When orthorhombic RbUSbO$_6$ in Imma is calculated with r2SCAN, the calculated direct gap E$_g$,dir with spin-orbit coupling included is 1.71 eV.

When LuSb2O4I in P4/mmm is calculated with r2SCAN, the average QTAIM atomic volume of Lu is 11.5 Å3, the average QTAIM atomic volume of Sb is 18.2 Å3, the average QTAIM atomic volume of O is 12.9 Å3 and the average QTAIM atomic volume of I is 37.0 Å3.